Simulation summary

crystal & space group & theory & mean distance from Cd to its 6 nearest neighbours [Å] & mean distance from Sr to its 6 nearest neighbours [Å] \\
\hline
monoclinic SrCd$_{2}$C$_{3}$N$_{6}$ & C2/m & r2SCAN & 2.392 & 2.598 \\